Computed values

conversion of adsorbed CHCHCHCHCH and adsorbed oxygen into adsorbed CHCHCCHCH and adsorbed OH on Ir(100) / r2SCAN+rVV10//rev-vdW-DF2 (remark: not checked against measurements) / reaction energy relative to isolated adsorbed species, without coadsorbate interactions -1.07 eV